First-principles data

Formula & Symmetry & Method & Heat of formation [eV/atom] \\
\hline
Rh3F4 & Pm-3n & r²SCAN & -0.95 \\
La5PbSi2O & P4/ncc & r²SCAN & -1.34 \\
SnSi5 & P-1 & r²SCAN & 0.06 \\
CuVO3 & Im-3 & r2SCAN+U & -1.74 \\
ScZr3Fe2Ru2Sn4 & Pm & r²SCAN & -0.39 \\
Cu2Pd3Te4 & P-3m1 & r2SCAN+rVV10 & -0.26 \\
CuGa2VN4 & Pm & r²SCAN & -0.51 \\
La2Sn2Te & I4/mmm & r²SCAN & -1.17 \\
HfMoO5 & Pbcn & r2SCAN+rVV10 & -2.80 \\
YAg3PdO4 & P4/nmm & r²SCAN & -1.02 \\
W2Ge & P4/nmm & r²SCAN & 0.08 \\
TiVNO7 & Pna2_1 & r2SCAN+rVV10 & -1.91 \\